Computed values

compound, space group, case, method, remark, result
bimolecular gas-phase exchange reaction Rh(CH2CHCH2)3 + SiH3N(CH3)2 → Rh(CH2CHCH2)2(N(CH3)2) + SiH3CH2CHCH2, -, -, ωB97X-D3(BJ), -, S(TS) − ΣS(isolated starting reactants) at 298 K and 1 bar for step 2 of 2 on the singlet path -180.9 J/(mol K); zero-point vibrational energy (ZPVE) of the transition state relative to the separated reactants for singlet step 2 of 2 -0.6 kJ mol⁻¹
polar orthorhombic ZrO2 (space group 29) with cation-site La at 6.25% and compensating O vacancies on 1.56% of the O sublattice, -, "single-domain (111) epitaxial film at -2% in-plane biaxial strain, single Zr30La2O63 SQS, 1 ∥ long axis, 3 ∥ polarization defined relative to the fluorite phase", DFT-r2SCAN, not checked against measurements, elastic stiffness constant C11 359 GPa; elastic stiffness constant C22 368 GPa; elastic stiffness constant C33 376 GPa; elastic stiffness constant C23 131 GPa; elastic stiffness constant C13 121 GPa; elastic stiffness constant C12 148 GPa
Sb substituting for Si at the Σ3 (111)[1-10] symmetric tilt grain boundary in fluorite NiSi2, -, "substituting on the most open Si site, one solute atom per 0.88 nm²", DFT-r2SCAN, not checked against measurements, "bulk-to-segregation-site energy difference for the solute, substitutional in bulk NiSi2 as reference (negative = exothermic segregation) -1.89 eV"
"OH-covered Cu2O(100) (5.6 bridging OH per nm²), a model for native Cu oxide", -, "tetrakis(dimethylamido)hafnium adsorbed on a full inhibitor layer of bis(dimethylamino)dimethylsilane (bound by SiMe2(NMe2)2 + H* → SiC4H12N* + C2H7N; 1.4 per nm²), at a gas pressure of 10 Pa, in a 1.43 nm² simulation cell", transition-state theory on optB88-vdW//r2SCAN+rVV10, not checked against measurements; with estimated vibrations, "log10 θeq of the intact molecule at 250 °C, neglecting reactions -5.2"
Cu at the coincidence interface of Al(111) with Ti-terminated TiN(111), -, "most stable site, one solute atom per 0.90 nm², matched at 13:12 surface cells, rotated by 16.1°, TiN strained by -1.7% and -1.7%", DFT-r2SCAN, "an idealized interface, with no sites tried inside the TiN", distance from the Cu solute to the nearest Al atom 2.59 Å; local magnetic moment of the Cu solute from Hirshfeld analysis 0.00 μB; V_Voronoi of the Cu solute 15.0 Å³
"orthorhombic antipolar ZrO2 (space group No. 61, Pbca) containing zinc on 6.25% of its cation sites and charge-balancing oxygen vacancies on 3.12% of its O sites", -, "zero external stress, random alloy modelled by one Zr30Zn2O62 SQS", HSE06 on r2SCAN+rVV10 geometries, not checked against measurements, energy referenced to the polar Pca21 structure -2.3 meV per formula unit
Mo1 Si2, I4/mmm, "dissolved W, rich limits from the elemental reference phases or the onset of spontaneous vacancy formation, neglecting secondary compound phases", DFT-r2SCAN, not checked against measurements; may not be converged with the cell's size; this route is in doubt, "Mo-rich equilibrium activation enthalpy of interstitial diffusion, with its most stable site as the zero of energy 8.99 eV; Si-rich equilibrium activation enthalpy of interstitial diffusion, with its most stable site as the zero of energy 10.40 eV"
reaction 5 Al(C2H5)3(g) + 4 Ti(CH3)Cl3(g) → TiAl(s) + 4 Al(C2H5)2(CH3)(g) + 3 TiCl4(g) + 7/2 C2H4(g) + 7/2 C2H6(g), -, -, RPBE//rev-vdW-DF2, "this method missed its lab check, putting depositions too far uphill", electronic contribution to the reaction energy -0.92 eV; Gibbs free energy change at 200 °C for gaseous reactants and products each at 1 bar -4.03 eV; Gibbs free energy change at 300 °C for gaseous reactants and products each at 1 bar -4.65 eV; Gibbs free energy change at 400 °C for gaseous reactants and products each at 1 bar -5.25 eV
the gas-phase reaction Bi(NMe2)3 + H2O → Bi(NMe2)2(OH) + HNMe2, -, -, CCSD(T)//PBE0-D3(BJ), not checked against measurements; the barrier from the reactants' complex may be much higher, "Δ‡H (one step, 298 K, from separated reactants) 3.5 kJ mol⁻¹"
the gas-phase dissociative ionization e⁻ + ReO(OH) → Re(OH)⁺ + O + 2 e⁻, -, -, r2SCAN-D4//ωB97X-D3(BJ), not checked against measurements, thermochemical threshold Eth(0 K) 14.64 eV
gas-phase ion-pair formation e⁻ + Ta(NEt)H3 → TaH3⁻ + NEt⁺ (rearranged) + e⁻, -, -, ωB97M-V//ωB97X-D3(BJ), "not checked against measurements; unsure, as CCSD(T) disagrees", thermochemical threshold Eth(0 K) 12.47 eV
SiCl2F2 on Si-terminated C54-TiSi2(111), -, -, rev-vdW-DF2, this method missed its lab check, "ΔE_ads (negative for stable adsorption) -0.31 eV; formation energy referenced to gas-phase HF, SiH4, HCl and H2 -4.45 eV"
the gas-phase ion-pair formation e⁻ + WO2(OH)2 → WO(OH)2⁺ + O⁻ + e⁻, -, -, PBE0-D3(BJ)//ωB97X-D3(BJ), not checked against measurements, thermochemical threshold Eth(0 K) 13.40 eV
CCHCHCHC adsorbed on Mo(110) precovered with 10.7 O per nm², -, 1.12 nm² cell, RPBE//rev-vdW-DF2, "the same calculation in rev-vdW-DF2 missed its lab check on clean surfaces; the layer rearranges into a higher form than its reference, and a lower one may exist; the layer has a lower arrangement that the search missed", reaction energy of formation from gaseous CH4 and gaseous H2 6.82 eV; shift in adsorption energy vs. the clean surface (positive if weaker) 1.54 eV
"amorphous Si2N2O with 1.7 NH2, 3.4 OH and 3.4 NH per nm²", -, "etch step (*NH)2(*O)Si(OH) + HF(g) → (*NH)2SiF(OH) + *OH (HF breaking the Si-O back bond, with a neighbouring group of the surface as the proton's relay), at the Si that starts bonded to O at 1.62, O at 1.66, N at 1.70 and N at 1.73 Å, whose 1.66 Å bond breaks, 1.18 nm² cell", HSE06-D3(BJ)//r2SCAN+rVV10, "r2SCAN+rVV10 missed its lab check on barriers; a higher saddle may lie on the way; its edge-sharing tetrahedra may be unusually reactive; one patch of a glass that a learned potential made; one site of one small amorphous model; the saddle covers only a later part of the step; the saddle covers only part of the step; the surface is metastable, as it has a lower form", "Ea,rev 2.37 eV"
a-InGaZnO4 obtained at a quenching rate of 3 K ps⁻¹, -, "Ga atom (bonded to 4 O at 1.83 to 1.92 Å), quenched structure 8, no defects", DFT-r2SCAN, such values missed their lab check; a learned potential made the glass, ⁷¹Ga quadrupole coupling C_Q (eQV_zz/h) 13.2 MHz; EFG asymmetry parameter η 0.60
aqueous cleavage of the B-O bond of B(OH)2-OPO(OH)2 (a cluster model of borophosphosilicate glass) by water (helped by H3PO4), -, "3 additional explicit water molecules, 1 M etchant, associative mechanism", r2SCAN-D4/SMD//B3LYP-D4, this method missed its lab check, "ΔGRC relative to isolated reactants (T = 25 °C) -18.2 kJ mol⁻¹; G_rel of the 1st TS (forming B–O bond, 25 °C, zero at separated reactants) 10.3 kJ mol⁻¹; ΔG of the first intermediate (adduct) vs. separated reactants at 25 °C -22.8 kJ mol⁻¹; free energy of intermediate 2 (an adduct) with respect to the isolated reactants at 25 °C -17.3 kJ mol⁻¹; Gibbs energy ΔG of the B–O bond-breaking transition state TS3 at 25 °C referenced to infinitely separated reactants 5.6 kJ mol⁻¹; Gibbs free energy of the product complex relative to the separated reactants at 25 °C -34.5 kJ mol⁻¹"
the reaction AlH(N(CH3)3)* → Al(N(CH3)3)* + H* on Ni(111), -, -, harmonic transition-state theory on optB88-vdW//rev-vdW-DF2, the same calculation in rev-vdW-DF2 missed its lab check on barriers, "300 °C reverse rate constant per site at unit coverages, log10(k/s⁻¹) 11.0"
the gas-phase ion-pair formation e⁻ + TaCl5(OH2) → TaCl5⁻ + H2O⁺ + e⁻, -, -, ωB97M-V//ωB97X-D3(BJ), not checked against measurements, thermochemical threshold Eth(0 K) 10.49 eV
amorphous In-Ga-Zn oxide (In:Ga:Zn = 2:1:1), -, "O atom (bonded to 4 In; 3.00 Å from the defect) at an O vacancy holding one H (charge +1; as H on metal; the missing O was bonded to 3 In and 1 Zn; nearest metals In at 1.9 Å, In at 2.5 Å, Zn at 2.6 Å, In at 2.7 Å and In at 3.3 Å)", HSE06 on r2SCAN geometries, such values missed their lab check; a learned potential made the glass; includes a lasting rearrangement of the glass, ¹⁷O QCC (C_Q) -2.83 MHz
Ti2N, P42/mnm, interstitial Ge, DFT-r2SCAN, "not checked against measurements; a lower, disordered structure isn't counted; it pushes an atom of N off its site", Ge defect formation energy (reference: elemental bulk Ge) 3.57 eV
α-cristobalite SiO2(101) with 4.9 Q³ silanols/nm², -, "C atom (in C8H22HfN3; bonded to 3 H and C; one of 4 alike) of the adsorbed product of the step O-Hf(NEt2)3* + NH3 → O-Hf(NH2)(NEt2)2* + HNEt2 (earlier: Hf(NEt2)4 binds at O-H and loses NEt2 as HNEt2), adsorbate coverage of 0.61 per nm²", r2SCAN ΔSCF on r2SCAN+rVV10 geometries, not checked against measurements; the product may have lower forms, core-level C 1s binding-energy shift (relative to C bonded to 3 H and C in gaseous Hf(NEt2)4) -0.04 eV; initial-state part of the C 1s shift (relative to C bonded to 3 H and C in gaseous Hf(NEt2)4) 0.48 eV; final-state (screening) part of the C 1s shift (relative to C bonded to 3 H and C in gaseous Hf(NEt2)4) -0.52 eV
reaction ZrBr3* → ZrBr2* + Br* on Si-terminated ZrSi2(021) (axes c < a < b), -, -, RPBE//rev-vdW-DF2, this method puts whole depositions too far uphill, reaction energy for separately adsorbed reactants and products -0.26 eV
Ir(111) with a terrace O coverage of 1.0 nm⁻², -, "etch step *IrO2 + *O → IrO3(g) (the Ir is an adatom, and takes O from the terrace), cell area 1.02 nm²", transition-state theory on RPBE//r2SCAN+rVV10, not checked against measurements; a higher saddle may lie on the way; the products lie above the transition state, log10 of the rate coefficient for barrier crossing in s⁻¹ at 25 °C -4.7; log10 of the rate coefficient for barrier crossing in s⁻¹ at 250 °C 2.8; log10 of the rate coefficient for barrier crossing in s⁻¹ at 600 °C 6.8